Calculated properties

amorphous InGaZnO4 (a-InGaZnO4), In atom (bonded to 5 O and 1 H; to 5 O without the defect; 2.08 Å from the defect) at interstitial H (charge -1; as H on metal; nearest metals Zn at 1.8 Å, Ga at 1.8 Å, In at 2.1 Å, In at 2.7 Å and Zn at 3.1 Å) by r2SCAN meta-GGA (remark: not checked against measurements; a learned potential made the glass; usually not the lowest form at this charge; without the cell's charged background, about 0.2 eV higher per unit of positive charge; with the core hole its sign may differ) → initial-state In 1s binding-energy shift (relative to its element's mean in the defect-free film) 0.12 eV, initial-state In 1s binding-energy shift (relative to the same atom without the defect) 0.18 eV